Computed values

Cu2MgCr4S8 (R-3m) by r²SCAN -> Mg quadrupolar coupling magnitude 7.16 MHz, frequency of the uppermost Mg NQR line 2.15 MHz
GdLuCu2O2S2 (P4mm) by r²SCAN -> Lu quadrupolar coupling magnitude 1842 MHz, frequency of the uppermost Lu NQR line 395 MHz, EFG tensor eigenvalue Vzz for Cu 0.71 ×10²¹ V/m², quadrupole asymmetry parameter for copper 0.53, Cu quadrupolar coupling magnitude 3.77 MHz, frequency of the uppermost Cu NQR line 1.97 MHz